crystal	space group	case	theory	calculated band gap [eV]
C19H14F6N2	#2	at 1.5 GPa	DD-RSH-CAM	4.3
ScCsTe2O8	P-3m1	-	GAM	2.8
SnTiF6	Fm-3m	-	HSE06	3.8
AlAsS4	#82	-	LDA	1.2